DFT results

SrGa4Sn2 [C2/c] was studied in r2SCAN, where its interband ε2 (0.5 eV) equals 79, its interband ε2 (0.75 eV) equals 80, its interband ε2 (1 eV) equals 50, its interband ε2 (1.25 eV) equals 40, its interband ε2 (1.5 eV) equals 41 and its interband ε2 (2 eV) equals 33.
MgNiCuGa [F-43m] was studied in r2SCAN, where its interband ε2 (3 eV) equals 16 and its interband ε2 (5 eV) equals 8.2.
Ni₄GaGe₃ [Pmc2₁, No. 26] was studied in r2SCAN, where its interband ε2 (0.5 eV) equals 47, its interband ε2 (0.75 eV) equals 41, its interband ε2 (1 eV) equals 38, its interband ε2 (1.25 eV) equals 27, its interband ε2 (1.5 eV) equals 21 and its interband ε2 (2 eV) equals 17.
Sc₂Hf₃Zn₂ [R3m, No. 160] was studied in r2SCAN, where its interband ε2 (3 eV) equals 15 and its interband ε2 (5 eV) equals 7.1.
Within r2SCAN, YMg₅Rh₂ [Immm, No. 71] is found to have an interband ε2 (3 eV) of 11 and an interband ε2 (5 eV) of 3.7.
Within r²SCAN+rVV10, La₆Se₅ [C2/m, No. 12] is found to have an interband ε2 (3 eV) of 3.7 and an interband ε2 (5 eV) of 5.5.
Within r2SCAN, Pd6P [P21/c] is found to have an interband ε2 (3 eV) of 11 and an interband ε2 (5 eV) of 5.2.
Within r2SCAN, Y₃Mg₂Au₃Zn [Amm2, No. 38] is found to have an interband ε2 (0.5 eV) of 72, an interband ε2 (0.75 eV) of 48, an interband ε2 (1 eV) of 29, an interband ε2 (1.25 eV) of 23, an interband ε2 (1.5 eV) of 17 and an interband ε2 (2 eV) of 20.